A neutral titanium antisite on the aluminum site (Ti(Al)) in Ti3Fe2Al (P4/mmm, no. 123) (24-atom cell) was studied in vdW-DF-C09, where its density of states N(E) averaged over approximately E_F ± 0.4 eV equals 0.799 states/eV per atom, its degree of spin polarisation around E_F equals -0.98 %, its total spin moment per cell equals 0.714 μ_B and its largest local spin magnetic moment μ_spin equals 0.288 μ_B.
Lead at the aluminum position (Pb(Al)) in GaAlNP (P-4m2, no. 115) (1 in 8) was studied in HSE06, where its density of states N(E) averaged over approximately E_F ± 0.4 eV equals 0.053 states/eV per atom.
Within OFR2, cadmium at the aluminum position (Cd(Al)) in Ti3AlB4 (Pmmm, no. 47) (1 in 4) is found to have a density of states N(E) averaged over approximately E_F ± 0.4 eV of 0.373 states/eV per atom.
Within r2SCAN, RbDyO2 (R-3m, no. 166) is found to have a density of states N(E) averaged over approximately E_F ± 0.4 eV of 0.654 states/eV per atom, a degree of spin polarisation around E_F of -100 % and a largest local spin magnetic moment μ_spin of 4.813 μ_B.